Computed values

interstitial H in amorphous In-Ga-Zn oxide (In:Ga:Zn = 2:1:1), charge 0, with H bonded to Zn at 1.69 Å, In at 2.07 Å, and 2.32 Å from the nearest O | r2SCAN (remark: a learned potential made the glass) | Bader charge on H -0.27 e
otherwise hydrogen-covered (0001) face of 4H-SiC with bilayer steps, reaction N2(g) → N2* (addition to dangling bonds; one N atom bonds to each site) at two neighbouring atoms of a step's edge (bare C and bare C), 2.62 nm² supercell | r²SCAN+rVV10 (remark: this method missed its lab check on barriers; a spin crossing wasn't calculated; its electronic state is in doubt) | activation barrier from the adsorbed state 1.07 eV | TS energy vs. separated reactants 0.95 eV | activation energy of the reverse reaction starting from an intermediate 0.69 eV | overall barrier height, largest energy difference between any state and a later, higher one 1.07 eV
AlN, interstitial C atom (C<sub>i</sub>), charge +1, spin 1/2, about Cs symmetry, nucleus: N with 4 Al at 1.85 to 1.91 Å, 3.68 Å from the atom with the most spin, mean of 2 alike | HSE06 | ¹⁴N HFC principal value A<sub>ii</sub> (lowest in magnitude) 3.48 MHz | ¹⁴N HFC principal value A<sub>ii</sub> (second largest in magnitude) 3.51 MHz | largest-magnitude principal value of the ¹⁴N hyperfine tensor 5.92 MHz | core-polarization correction to the ¹⁴N Fermi-contact hyperfine coupling -0.59 MHz
RhSi (Pnma, No. 62), interstitial C atom (C<sub>i</sub>) | LAK + defect scattering theory (remark: not checked against measurements; only the initial slope, as a whole at.% may add far less; another form has nearly the same energy) | Tr(Δρ<sub>0</sub>)/(3c) (c → 0) 223 μΩ cm per at.%
an O vacancy near the interface of amorphous SiO2 on amorphous InGaZnO4 (model 2), 3.2 Å into the amorphous InGaZnO4 from interface 1, total charge +1, reaction: H in the O vacancy → the vacancy + H on a nearby anion | r2SCAN (remark: one path at one site in one model; not checked against measurements) | activation barrier in the forward direction 1.38 eV | reverse activation energy 0.47 eV | reaction energy, ΔE 0.91 eV
ZnO, N dopant on an O site (N<sub>O</sub>), total magnetization (μB): 1 for q = 0, 0 for q = -1 | HSE06 (remark: this level is far from its measurements; such barriers missed their lab check, and real ones can be far lower) | classical barrier to electron trapping by the defect in charge state 0, from configuration-coordinate curves 0.05 eV | activation barrier for capture of an electron at charge 0, Marcus model 0.07 eV | ΔE<sub>b</sub> for h⁺ capture (Marcus), initial charge state -1 0.17 eV
Ga<sub>2</sub>Cl<sub>6</sub> adsorbed on silanol-terminated α-cristobalite SiO<sub>2</sub>(101), 4.9 single (non-geminal) silanols per nm², intact molecule, surface coverage 0.61 nm^-2 | ωB97M-V//r²SCAN+rVV10 (remark: the same calculation in r2SCAN+rVV10 missed its lab check; partly dissociated, with a bond stretched by over 18%) | energy of adsorption, negative when adsorption is favorable -1.19 eV
amorphous In-Ga oxide (In:Ga = 1:5), O atom (bonded to 2 In and 2 Ga; 3.35 Å from the defect) at interstitial H (charge -1; as a hydroxyl; nearest metals Ga at 2.5 Å, Ga at 2.5 Å, Ga at 2.7 Å, Ga at 3.0 Å and Ga at 3.1 Å) | HSE06 on r²SCAN geometries (remark: such values missed their lab check; a learned potential made the glass; metals trap two of the electrons, and in HSE06 such forms are almost never as stable as charge +1; includes a lasting rearrangement of the glass) | ¹⁷O quadrupole coupling constant (C_Q) 2.14 MHz
TiN(111), with a full layer of O in the places of the next N, and H on one O in three, reaction O-H* + SiMe3(NMe2) → O-SiMe3* + HNMe2 (first ligand exchange), 0.93 nm² cell | rev-vdW-DF2//r²SCAN+rVV10 (remark: r2SCAN+rVV10 missed its lab check on barriers; a higher saddle may lie on the way; the saddle covers only a later part of the step) | activation barrier from an intermediate 1.49 eV | TS energy vs. separated reactants 0.33 eV | barrier for the back reaction of the adsorbed products 1.48 eV | overall energy barrier including desorption (largest rise from any state to a later one) 1.49 eV
exit-channel complex of the gas-phase TiF<sub>4</sub> + SiH<sub>3</sub> → TiF<sub>3</sub> + SiH<sub>3</sub>F abstraction, total electron spin 1/2 | ωB97X-D3(BJ) | molar entropy at 298 K and 1 bar referenced to the isolated reactants -120.6 J/(mol K) | Σq_Hirshfeld (atoms of reactant 1) -0.27 e | net unpaired spin population on the atoms from the first reactant 0.99
Ag (Fm-3m, No. 225), free-standing (111) slab, 2.37 nm thick,, 10 ML, T = 300 K, I ∥ [1-21] | r2SCAN (remark: not checked against measurements) | Sharvin conductance per unit width 25.8 G₀/nm | ballistic conductance per unit cross-sectional area 0.845 ×10¹⁵ S/m² | ratio of ballistic conductance per cross-sectional area to that of the bulk 0.973 | bulk-normalized conductivity (CRTA, same τ as bulk) 0.954
clean (110)-oriented RuAl surface, B atom (bonded to 4 H and B) of intact adsorbed B2H6, adsorbate coverage of 1.00 per nm² | r²SCAN+rVV10 (remark: at best metastable, as a reacted form is lower) | shortest B-H bond distance 1.19 Å | max. B-H bond distance 1.31 Å | boron–boron bond length 1.74 Å | height above the topmost non-hydrogen atom of the adsorbate-free surface 4.1 Å
CH<sub>3</sub>OH adsorbed on Mo(110) with an Br precoverage of 5.3 nm⁻², supercell area of 1.12 nm² | optB88-vdW//rev-vdW-DF2 (remark: the same calculation in rev-vdW-DF2 missed its lab check on clean surfaces; the layer rearranges into a higher form than its reference, and a lower one may exist) | E<sub>ad</sub> (negative = bound) -0.71 eV | change in adsorption energy relative to the clean surface (positive = weaker binding) 0.16 eV
InGaZnO<sub>4</sub> (amorphous, low density, 5.53 g/cm³), O atom (bonded to 1 Ga and 2 Zn; to 1 Ga and 3 Zn without the defect; 2.57 Å from the defect) at an O vacancy (charge +2; the missing O was bonded to 2 In and 1 Ga; nearest metals In at 2.5 Å, Ga at 3.0 Å, In at 3.0 Å, Zn at 3.1 Å and In at 3.3 Å) | HSE06 on r²SCAN geometries (remark: such values missed their lab check; a learned potential made the glass) | ¹⁷O quadrupole coupling constant (C_Q) 5.30 MHz
hydrolytic cleavage of the B–F bond of [B(OH)F<sub>2</sub>–F]⁻ by aqueous acid (H<sub>3</sub>O⁺), dissociative route in 1 M etchant with 3 extra explicit solvent waters | PBE0-D3(BJ)/SMD//B3LYP-D4 (remark: this method missed its lab check; no saddle was found, so a constrained structure stands in for it) | Gibbs free energy of TS2 (B–O bond formation) relative to the separated reactants at 25 °C 68.0 kJ/mol
amorphous Ga2O3, Ga atom (with a share of the trapped electrons; neighbours O at 1.92, 1.98, 2.00 and 2.05 Å; nearest metal Ga at 2.63 Å; 1.58 Å from the defect) at an O vacancy (charge 0; the missing O was bonded to 3 Ga; nearest metals Ga at 1.5 Å, Ga at 1.6 Å, Ga at 2.5 Å, Ga at 3.3 Å and Ga at 3.3 Å) | HSE06 ΔSCF on r²SCAN geometries (remark: not checked against measurements; a learned potential made the glass) | ΔE<sub>B</sub>(Ga 2p) with respect to the pristine-film Ga average -0.46 eV
In<sub>2</sub>O<sub>3</sub> (amorphous), O atom (bonded to 4 In; 3.71 Å from the defect) at an O vacancy (charge +2; the missing O was bonded to 4 In; nearest metals In at 2.2 Å, In at 2.4 Å, In at 2.4 Å, In at 2.7 Å and In at 4.0 Å) | HSE06 on r²SCAN geometries (remark: such values missed their lab check; a learned potential made the glass) | ¹⁷O quadrupole coupling constant (C_Q) -1.87 MHz
a-InGaZnO (In:Ga:Zn = 3:1:1), O atom (neighbours Ga at 1.83 Å (which has 4 O), Zn at 2.05 Å (4 O), In at 2.15 Å (6 O); H at 2.27 Å; 2.27 Å from the defect) at interstitial H (charge 0; as H on metal; nearest metals In at 1.9 Å, Ga at 2.0 Å, Zn at 2.4 Å, In at 3.5 Å and Zn at 3.6 Å) | HSE06 on r²SCAN geometries (remark: a learned potential made the glass; the structure isn't a minimum in HSE06; this form is never the stable one in HSE06) | integrated s spin density within the atom's PAW sphere 0.003 electrons | p spin population ρ<sub>p</sub> inside the atom's PAW sphere 0.065 electrons
NH<sub>2</sub>/NH-terminated amorphous Si<sub>3</sub>N<sub>4</sub> (4.3 NH<sub>2</sub>/nm², 4.3 NH/nm²), reaction N-H* + Ru(C6H6)(chd) → N-Ru(chd)(C6H6·H)* (Ru(C6H6)(chd) = (benzene)(1,3-cyclohexadiene)ruthenium), surface cell area 1.16 nm² | HSE06-D3(BJ)//r²SCAN+rVV10 (remark: not checked against measurements; its edge-sharing tetrahedra may be unusually reactive; one patch of a glass that a learned potential made; the slab has a lower form) | adsorbed-product state energy with respect to the isolated reactants (with annealing of the surface) 0.61 eV
amorphous Ga-Zn mixed oxide with a molar Ga-to-Zn ratio of 1:2, O atom (bonded to 2 Ga and 1 Zn at 1.82 to 1.98 Å) (the lower in coupling of 2 such), defect-free, melt-quenched sample 1 | r²SCAN with semicore states (remark: such values missed their lab check; a learned potential made the glass) | ¹⁷O quadrupole coupling constant (C_Q) 4.61 MHz
gas-phase reaction Mo(NtBu)2(StBu)2 + SiH4 → Mo(NtBu)2H(StBu) + SiH3(StBu) | PBE0-D3(BJ) (remark: not checked against measurements) | one-step activation enthalpy at 298 K relative to the separated reactants 75.9 kJ/mol | entropy of activation at 298 K and 1 bar (elementary step, from separated reactants) -157 J/(mol K)
RuAl<sub>6</sub> (Cmcm, No. 63) | rev-vdW-DF2 (remark: has imaginary modes) | formation energy from the elements -0.32 eV atom⁻¹
bcc W(110) with a single Al adatom per supercell, simulation cell covering 114 Å² of surface | r2SCAN | mean interatomic distance of bonded W–Al pairs linking added atoms and substrate 2.72 Å
gas-phase reaction SiMe3(NC4H8) + NH3 → SiMe2(NH2)(NC4H8) + CH4, NC4H8: pyrrolidino | PBE0-D3(BJ) (remark: not checked against measurements; the barrier from the reactants' complex may be much higher) | one-step activation enthalpy at 298 K relative to the separated reactants 196.3 kJ/mol | entropy of activation at 298 K and 1 bar (elementary step, from separated reactants) -160 J/(mol K)
a-InGaZnO (In:Ga:Zn = 1:3:6), O atom (bonded to 2 In and 2 Zn at 1.95 to 2.22 Å), defect-free, melt-quenched sample 4 | LAK on r²SCAN geometries (remark: such values missed their lab check; a learned potential made the glass) | ¹⁷O quadrupole coupling constant (C_Q) 1.91 MHz
gas-phase reaction SiHMe(OEt)2 + H2O → SiH(OH)(OEt)2 + CH4 | CCSD(T)//PBE0-D3(BJ) (remark: not checked against measurements; the barrier from the reactants' complex may be much higher) | one-step activation enthalpy at 298 K relative to the separated reactants 171.2 kJ/mol
otherwise H-covered Si(001)-2×1, band of the symmetric Si-H stretch of SiH3 bonded to Si (one mode per cell) at the reacting site after the step Si2H6(g) → SiH3* + SiH3* (at neighbouring atoms of two dimers in one row (bare Si and bare Ge)), 2.4 nm² cell | rev-vdW-DF2 (remark: the product may have lower forms) | harmonic wavenumber 2119 cm-1
O adatom on the Si-terminated CoSi<sub>2</sub>(111) surface, least strongly bound atom of the O adlayer (4.0 nm⁻², 2 per cell), lowest-energy site, other adatoms remaining on the surface | rev-vdW-DF2 | lowest of the three vibrational frequencies of O (host atoms fixed) 274 cm-1 | O local vibrational mode (LVM) frequency, middle of three, host frozen 451 cm-1 | vibrational wavenumber of O in the frozen host (highest of its three modes) 484 cm-1
a-InGaZnO (In:Ga:Zn = 3:1:2), Zn atom (neighbours O at 1.94, 2.03 and 2.03 Å; H at 1.65 Å; nearest metal In at 3.06 Å; 1.65 Å from the defect) at interstitial H (charge -1; as H on metal; nearest metals Zn at 1.7 Å, Zn at 1.7 Å, In at 3.0 Å, In at 3.2 Å and Ga at 3.3 Å) | HSE06 ΔSCF on r²SCAN geometries (remark: not checked against measurements; a learned potential made the glass; the structure isn't a minimum in HSE06; usually not the lowest form at this charge; includes a lasting rearrangement of the glass; without the cell's charged background, about 0.2 eV higher per unit of positive charge) | ΔE<sub>B</sub>(Zn 2p) with respect to the pristine-film Zn average 0.02 eV
Pca2_1 Hf<sub>0.5</sub>Zr<sub>0.5</sub>O<sub>2</sub>:(Y,Ti) with 12.5% Y and 6.25% Ti on the cation sublattice and 3.12% charge-compensating V_O on the O sublattice, cell and ions relaxed to zero stress, single Hf<sub>13</sub>Zr<sub>13</sub>Y<sub>4</sub>Ti<sub>2</sub>O<sub>62</sub> SQS cell, single-domain state, 1 along the long axis, 3 along P measured from the fluorite phase | LDA (remark: not checked against measurements; the polar phase is strongly distorted) | e<sub>33</sub> -0.75 C/m2 | e<sub>31</sub> -0.25 C/m2 | e<sub>32</sub> -0.63 C/m2 | e<sub>15</sub> 0.03 C/m2 | e<sub>24</sub> 0.80 C/m2
O vacancy whose neighbors include 2 N in place of 2 O, near the interface of a-Al<sub>2</sub>O<sub>3</sub> on a-In<sub>3</sub>GaZn<sub>2</sub>O<sub>8</sub>, 0.4 Å into the a-In<sub>3</sub>GaZn<sub>2</sub>O<sub>8</sub> from interface 1 | HSE06 (remark: one site in one model; a metastable level; the glass itself may hold the carrier; includes a wider rearrangement of the stack; a broken-symmetry spin state; this method missed its lab check) | thermodynamic transition level ε(+3/+2) relative to the valence band maximum of amorphous In<sub>3</sub>GaZn<sub>2</sub>O<sub>8</sub> 1.82 eV | thermodynamic transition level ε(+2/+1) relative to the valence band maximum of amorphous In<sub>3</sub>GaZn<sub>2</sub>O<sub>8</sub> 1.28 eV
the reaction TaI5* → TaI4* + I* on N-terminated ε-TaN(10-11) | rev-vdW-DF2 (remark: this method missed its lab check; it probably has a faster way to split; no saddle, as the path falls straight to the products; a reactant or product has no intact minimum; further bonds break past the saddle) | E<sub>max</sub>(proposed path) − E(gas-phase reactant) -5.07 eV